DFT results

Q: What does r²SCAN + Boltzmann transport with a constant relaxation time give for AuGa2 (Fm-3m) (r2SCAN structure) (remark: this method missed its lab check on Hall coefficients for a constant mean free path)?
A: The weak-field ordinary Hall coefficient at 295 K is 1.05 ×10⁻¹⁰ m³/C.

Task: estimate the PBEsol + Boltzmann transport with a constant relaxation time result for SrCuP (P6$_{3}$/mmc, no. 194) (at the r2SCAN equilibrium geometry) (remark: the same calculation in r2SCAN missed its lab check on Hall coefficients for a constant mean free path; it has a gap, or nearly one, in some functional, so may be no metal; the mean Hall coefficient's sign depends on the scattering that is assumed; so anisotropic that a polycrystal's value can lie far from the mean).
Answer: ordinary R$_{H}$ at 295 K (H ∥ a, low-field limit, negative if electron-like) 47.9 ×10⁻¹⁰ m³/C, normal Hall coefficient at 295 K in a weak magnetic field parallel to c (negative for n-type conduction) 135 ×10⁻¹⁰ m³/C and ordinary Hall effect (OHE) coefficient averaged over orientations at 295 K (weak field, negative for electrons) 77.1 ×10⁻¹⁰ m³/C

Task: estimate the r²SCAN + spin-orbit coupling + Boltzmann transport with a constant relaxation time result for NbNiB$_{2}$ (Pnma, no. 62) (r2SCAN-relaxed structure, b < a < c) (remark: the same calculation in r2SCAN missed its lab check on Hall coefficients for a constant mean free path; so anisotropic that a polycrystal's value can lie far from the mean).
Answer: ordinary R$_{H}$ at 295 K (H ∥ a, low-field limit, negative if electron-like) -10.9 ×10⁻¹⁰ m³/C, ordinary low-field Hall coefficient R$_{H}$ for B ∥ b at 295 K (negative for electrons) 4.11 ×10⁻¹⁰ m³/C, normal Hall coefficient at 295 K in a weak magnetic field parallel to c (negative for n-type conduction) 0.439 ×10⁻¹⁰ m³/C and ordinary Hall effect (OHE) coefficient averaged over orientations at 295 K (weak field, negative for electrons) -2.12 ×10⁻¹⁰ m³/C

Task: estimate the r²SCAN + spin-orbit coupling + Boltzmann transport with a constant relaxation time result for IrIn$_{3}$ (Pnma, no. 62) (r2SCAN-relaxed structure, c < a < b) (remark: the same calculation in r2SCAN missed its lab check on Hall coefficients for a constant mean free path).
Answer: ordinary R$_{H}$ at 295 K (H ∥ a, low-field limit, negative if electron-like) 4.08 ×10⁻¹⁰ m³/C, ordinary low-field Hall coefficient R$_{H}$ for B ∥ b at 295 K (negative for electrons) 3.86 ×10⁻¹⁰ m³/C, normal Hall coefficient at 295 K in a weak magnetic field parallel to c (negative for n-type conduction) 7.16 ×10⁻¹⁰ m³/C and ordinary Hall effect (OHE) coefficient averaged over orientations at 295 K (weak field, negative for electrons) 5.03 ×10⁻¹⁰ m³/C

Task: estimate the r²SCAN + spin-orbit coupling + Boltzmann transport with a constant mean free path result for BaTaSe$_{3}$ (P6$_{3}$/mmc, no. 194) (at the r2SCAN equilibrium geometry) (remark: the same calculation in r2SCAN missed its lab check; without dispersion, so weakly bound layers or chains may lie too far apart; so anisotropic that a polycrystal's value can lie far from the mean).
Answer: ordinary R$_{H}$ at 295 K (H ∥ a, low-field limit, negative if electron-like) -8.06 ×10⁻¹⁰ m³/C, normal Hall coefficient at 295 K in a weak magnetic field parallel to c (negative for n-type conduction) -61.5 ×10⁻¹⁰ m³/C and ordinary Hall effect (OHE) coefficient averaged over orientations at 295 K (weak field, negative for electrons) -25.9 ×10⁻¹⁰ m³/C

Q: What does HSE06 + Boltzmann transport with a constant mean free path give for Li$_{2}$RhIn (F$\bar{4}$3m, no. 216) (at the r2SCAN equilibrium geometry) (remark: the same calculation in r2SCAN missed its lab check; the mean Hall coefficient's sign depends on the scattering that is assumed)?
A: The weak-field ordinary Hall coefficient at 295 K is -0.314 ×10⁻¹⁰ m³/C.

Task: estimate the r²SCAN + Boltzmann transport with electron-phonon scattering result for Ti$_{2}$Rh (I4/mmm, no. 139) (remark: this method missed its lab check on Hall coefficients for a constant mean free path).
Answer: ordinary R$_{H}$ at 295 K (H ∥ a, low-field limit, negative if electron-like) -0.698 ×10⁻¹⁰ m³/C, normal Hall coefficient at 295 K in a weak magnetic field parallel to c (negative for n-type conduction) 4.76 ×10⁻¹⁰ m³/C, ordinary Hall effect (OHE) coefficient averaged over orientations at 295 K (weak field, negative for electrons) 1.12 ×10⁻¹⁰ m³/C and μ$_{Hall}$ (295 K, e-ph scattering only, from direction-averaged quantities) 12 cm² V⁻¹ s⁻¹

Task: estimate the HSE06 + Boltzmann transport with a constant mean free path result for Pd3S (Cmcm) (r2SCAN structure, axes b < c < a) (remark: the same calculation in r2SCAN missed its lab check; the mean Hall coefficient's sign depends on the scattering that is assumed; so anisotropic that a polycrystal's value can lie far from the mean).
Answer: ordinary R$_{H}$ at 295 K (H ∥ a, low-field limit, negative if electron-like) -7.67 ×10⁻¹⁰ m³/C, ordinary low-field Hall coefficient R$_{H}$ for B ∥ b at 295 K (negative for electrons) -1.49 ×10⁻¹⁰ m³/C, normal Hall coefficient at 295 K in a weak magnetic field parallel to c (negative for n-type conduction) 9.73 ×10⁻¹⁰ m³/C and ordinary Hall effect (OHE) coefficient averaged over orientations at 295 K (weak field, negative for electrons) 0.188 ×10⁻¹⁰ m³/C

Task: estimate the LAK + Boltzmann transport with a constant relaxation time result for Ir$_{5}$Sn$_{7}$ (I4mm, no. 107) (at the r2SCAN equilibrium geometry) (remark: the same calculation in r2SCAN missed its lab check on Hall coefficients for a constant mean free path).
Answer: ordinary R$_{H}$ at 295 K (H ∥ a, low-field limit, negative if electron-like) 14.3 ×10⁻¹⁰ m³/C, normal Hall coefficient at 295 K in a weak magnetic field parallel to c (negative for n-type conduction) 12.6 ×10⁻¹⁰ m³/C and ordinary Hall effect (OHE) coefficient averaged over orientations at 295 K (weak field, negative for electrons) 13.8 ×10⁻¹⁰ m³/C

Q: What does r²SCAN + spin-orbit coupling + Boltzmann transport with a constant mean free path give for ScOs3B4 (Cmcm) (r2SCAN structure, axes a < c < b) (remark: the same calculation in r2SCAN missed its lab check; the mean Hall coefficient's sign depends on the scattering that is assumed; so anisotropic that a polycrystal's value can lie far from the mean; numerically unsure, as it hardly conducts in one direction)?
A: The ordinary R$_{H}$ at 295 K (H ∥ a, low-field limit, negative if electron-like) is 8.39 ×10⁻¹⁰ m³/C, the ordinary low-field Hall coefficient R$_{H}$ for B ∥ b at 295 K (negative for electrons) is 0.597 ×10⁻¹⁰ m³/C, the normal Hall coefficient at 295 K in a weak magnetic field parallel to c (negative for n-type conduction) is -2.21 ×10⁻¹⁰ m³/C and the ordinary Hall effect (OHE) coefficient averaged over orientations at 295 K (weak field, negative for electrons) is 2.26 ×10⁻¹⁰ m³/C.

Task: estimate the LAK + Boltzmann transport with a constant mean free path result for Ca2Cu (Pnma) (r2SCAN structure, axes b < a < c) (remark: the same calculation in r2SCAN missed its lab check; without dispersion, so weakly bound layers or chains may lie too far apart).
Answer: ordinary R$_{H}$ at 295 K (H ∥ a, low-field limit, negative if electron-like) -1.08 ×10⁻¹⁰ m³/C, ordinary low-field Hall coefficient R$_{H}$ for B ∥ b at 295 K (negative for electrons) 2.95 ×10⁻¹⁰ m³/C, normal Hall coefficient at 295 K in a weak magnetic field parallel to c (negative for n-type conduction) 0.181 ×10⁻¹⁰ m³/C and ordinary Hall effect (OHE) coefficient averaged over orientations at 295 K (weak field, negative for electrons) 0.684 ×10⁻¹⁰ m³/C

Q: What does PBEsol + Boltzmann transport with a constant mean free path give for Y$_{2}$Au$_{2}$Sn (P4$_{2}$/mnm, no. 136) (at the r2SCAN equilibrium geometry) (remark: the same calculation in r2SCAN missed its lab check; so anisotropic that a polycrystal's value can lie far from the mean)?
A: The ordinary R$_{H}$ at 295 K (H ∥ a, low-field limit, negative if electron-like) is -3.35 ×10⁻¹⁰ m³/C, the normal Hall coefficient at 295 K in a weak magnetic field parallel to c (negative for n-type conduction) is 1.50 ×10⁻¹⁰ m³/C and the ordinary Hall effect (OHE) coefficient averaged over orientations at 295 K (weak field, negative for electrons) is -1.74 ×10⁻¹⁰ m³/C.

Task: estimate the PBEsol + Boltzmann transport with a constant relaxation time result for KNi2In9 (P6/mmm) (r2SCAN structure) (remark: the same calculation in r2SCAN missed its lab check on Hall coefficients for a constant mean free path; a component's sign depends on the scattering that is assumed).
Answer: ordinary R$_{H}$ at 295 K (H ∥ a, low-field limit, negative if electron-like) 4.13 ×10⁻¹⁰ m³/C, normal Hall coefficient at 295 K in a weak magnetic field parallel to c (negative for n-type conduction) 8.54 ×10⁻¹⁰ m³/C and ordinary Hall effect (OHE) coefficient averaged over orientations at 295 K (weak field, negative for electrons) 5.60 ×10⁻¹⁰ m³/C

Task: estimate the r²SCAN + Boltzmann transport with a constant relaxation time result for CaPb (P4/mmm, no. 123) (at the r2SCAN equilibrium geometry) (remark: this method missed its lab check on Hall coefficients for a constant mean free path; the lattice has imaginary phonons at 295 K in one or more functionals; the mean Hall coefficient's sign depends on the scattering that is assumed; so anisotropic that a polycrystal's value can lie far from the mean).
Answer: ordinary R$_{H}$ at 295 K (H ∥ a, low-field limit, negative if electron-like) 0.184 ×10⁻¹⁰ m³/C, normal Hall coefficient at 295 K in a weak magnetic field parallel to c (negative for n-type conduction) -0.525 ×10⁻¹⁰ m³/C and ordinary Hall effect (OHE) coefficient averaged over orientations at 295 K (weak field, negative for electrons) -0.053 ×10⁻¹⁰ m³/C

Task: estimate the HSE06 + Boltzmann transport with a constant relaxation time result for Zr$_{5}$Pb$_{3}$Te (P6$_{3}$/mcm, no. 193) (at the r2SCAN equilibrium geometry) (remark: the same calculation in r2SCAN missed its lab check on Hall coefficients for a constant mean free path).
Answer: ordinary R$_{H}$ at 295 K (H ∥ a, low-field limit, negative if electron-like) 31.1 ×10⁻¹⁰ m³/C, normal Hall coefficient at 295 K in a weak magnetic field parallel to c (negative for n-type conduction) -22.2 ×10⁻¹⁰ m³/C and ordinary Hall effect (OHE) coefficient averaged over orientations at 295 K (weak field, negative for electrons) 13.3 ×10⁻¹⁰ m³/C

Q: What does r²SCAN + spin-orbit coupling + Boltzmann transport with a constant relaxation time give for CaCuBi (P63/mmc) (r2SCAN structure) (remark: the same calculation in r2SCAN missed its lab check on Hall coefficients for a constant mean free path; without dispersion, so weakly bound layers or chains may lie too far apart; its Fermi surface is small, so slight doping could change this greatly; it has a gap, or nearly one, in some functional, so may be no metal; the mean Hall coefficient's sign depends on the scattering that is assumed; so anisotropic that a polycrystal's value can lie far from the mean)?
A: The ordinary R$_{H}$ at 295 K (H ∥ a, low-field limit, negative if electron-like) is 199 ×10⁻¹⁰ m³/C, the normal Hall coefficient at 295 K in a weak magnetic field parallel to c (negative for n-type conduction) is 259 ×10⁻¹⁰ m³/C and the ordinary Hall effect (OHE) coefficient averaged over orientations at 295 K (weak field, negative for electrons) is 219 ×10⁻¹⁰ m³/C.

Q: What does PBEsol + Boltzmann transport with a constant mean free path give for TiNiAs (Pnma, no. 62) (r2SCAN-relaxed structure, b < a < c) (remark: the same calculation in r2SCAN missed its lab check; a component's sign depends on the scattering that is assumed)?
A: The ordinary R$_{H}$ at 295 K (H ∥ a, low-field limit, negative if electron-like) is 2.87 ×10⁻¹⁰ m³/C, the ordinary low-field Hall coefficient R$_{H}$ for B ∥ b at 295 K (negative for electrons) is 0.664 ×10⁻¹⁰ m³/C, the normal Hall coefficient at 295 K in a weak magnetic field parallel to c (negative for n-type conduction) is -2.15 ×10⁻¹⁰ m³/C and the ordinary Hall effect (OHE) coefficient averaged over orientations at 295 K (weak field, negative for electrons) is 0.461 ×10⁻¹⁰ m³/C.

Q: What does PBEsol + Boltzmann transport with electron-phonon scattering give for HgTl (Pm$\bar{3}$m, no. 221) (remark: the same calculation in r2SCAN missed its lab check on Hall coefficients for a constant mean free path; the phonons aren't converged)?
A: The weak-field ordinary Hall coefficient at 295 K is -2.03 ×10⁻¹⁰ m³/C and the phonon-limited μ$_{H}$(295 K) is 6.0 cm² V⁻¹ s⁻¹.

Task: estimate the r²SCAN + spin-orbit coupling + Boltzmann transport with a constant mean free path result for Sc$_{2}$Rh$_{5}$GaB$_{2}$ (P4/mbm, no. 127) (at the r2SCAN equilibrium geometry) (remark: the same calculation in r2SCAN missed its lab check; so anisotropic that a polycrystal's value can lie far from the mean).
Answer: ordinary R$_{H}$ at 295 K (H ∥ a, low-field limit, negative if electron-like) 13.5 ×10⁻¹⁰ m³/C, normal Hall coefficient at 295 K in a weak magnetic field parallel to c (negative for n-type conduction) 12.6 ×10⁻¹⁰ m³/C and ordinary Hall effect (OHE) coefficient averaged over orientations at 295 K (weak field, negative for electrons) 13.2 ×10⁻¹⁰ m³/C

Q: What does r²SCAN + Boltzmann transport with a constant relaxation time give for ZrCuSn (Pnma) (r2SCAN structure, axes b < a < c) (remark: this method missed its lab check on Hall coefficients for a constant mean free path; so anisotropic that a polycrystal's value can lie far from the mean)?
A: The ordinary R$_{H}$ at 295 K (H ∥ a, low-field limit, negative if electron-like) is 16.6 ×10⁻¹⁰ m³/C, the ordinary low-field Hall coefficient R$_{H}$ for B ∥ b at 295 K (negative for electrons) is 3.48 ×10⁻¹⁰ m³/C, the normal Hall coefficient at 295 K in a weak magnetic field parallel to c (negative for n-type conduction) is -1.04 ×10⁻¹⁰ m³/C and the ordinary Hall effect (OHE) coefficient averaged over orientations at 295 K (weak field, negative for electrons) is 6.34 ×10⁻¹⁰ m³/C.

Q: What does r²SCAN + spin-orbit coupling + Boltzmann transport with a constant mean free path give for Li$_{2}$PtSb (F$\bar{4}$3m, no. 216) (at the r2SCAN equilibrium geometry) (remark: the same calculation in r2SCAN missed its lab check)?
A: The weak-field ordinary Hall coefficient at 295 K is 2.80 ×10⁻¹⁰ m³/C.

Task: estimate the r²SCAN + Boltzmann transport with a constant relaxation time result for NiBi3 (Pnma) (r2SCAN structure, axes b < a < c) (remark: this method missed its lab check on Hall coefficients for a constant mean free path; without dispersion, so weakly bound layers or chains may lie too far apart; a component's sign depends on the scattering that is assumed; so anisotropic that a polycrystal's value can lie far from the mean).
Answer: ordinary R$_{H}$ at 295 K (H ∥ a, low-field limit, negative if electron-like) 2.48 ×10⁻¹⁰ m³/C, ordinary low-field Hall coefficient R$_{H}$ for B ∥ b at 295 K (negative for electrons) -2.03 ×10⁻¹⁰ m³/C, normal Hall coefficient at 295 K in a weak magnetic field parallel to c (negative for n-type conduction) 2.98 ×10⁻¹⁰ m³/C and ordinary Hall effect (OHE) coefficient averaged over orientations at 295 K (weak field, negative for electrons) 1.14 ×10⁻¹⁰ m³/C

Task: estimate the r²SCAN + spin-orbit coupling + Boltzmann transport with a constant relaxation time result for In (I4/mmm) (r2SCAN structure) (remark: the same calculation in r2SCAN missed its lab check on Hall coefficients for a constant mean free path; the mean Hall coefficient's sign depends on the scattering that is assumed).
Answer: ordinary R$_{H}$ at 295 K (H ∥ a, low-field limit, negative if electron-like) -0.365 ×10⁻¹⁰ m³/C, normal Hall coefficient at 295 K in a weak magnetic field parallel to c (negative for n-type conduction) 0.255 ×10⁻¹⁰ m³/C and ordinary Hall effect (OHE) coefficient averaged over orientations at 295 K (weak field, negative for electrons) -0.158 ×10⁻¹⁰ m³/C

Task: estimate the LAK + Boltzmann transport with a constant relaxation time result for kotulskite (palladium monotelluride) (at the r2SCAN equilibrium geometry) (remark: the same calculation in r2SCAN missed its lab check on Hall coefficients for a constant mean free path; the mean Hall coefficient's sign depends on the scattering that is assumed).
Answer: ordinary R$_{H}$ at 295 K (H ∥ a, low-field limit, negative if electron-like) 1.94 ×10⁻¹⁰ m³/C, normal Hall coefficient at 295 K in a weak magnetic field parallel to c (negative for n-type conduction) -1.47 ×10⁻¹⁰ m³/C and ordinary Hall effect (OHE) coefficient averaged over orientations at 295 K (weak field, negative for electrons) 0.804 ×10⁻¹⁰ m³/C